compound & symmetry & system & theory & remark & result \\
\hline
amorphous In-Zn mixed oxide with a molar In-to-Zn ratio of 2:1 & - & Zn atom (bonded to 5 O at 2.00 to 2.20 Å), pristine, quenched model 7 & HSE06 on r2SCAN geometries & such values missed their lab check; a learned potential made the glass & quadrupole coupling C_Q of ⁶⁷Zn -12.7 MHz \\
Cd1 Mg3 Te4 & P-43m & Ir replacing Cd (IrCd), ordered alloy & HSE06 hybrid DFT & - & distance from the Ir atom to its nearest neighbour, Te (charge +2) 2.55 Å; displacement of the Ir atom from the lattice site (charge +2) 0.10 Å \\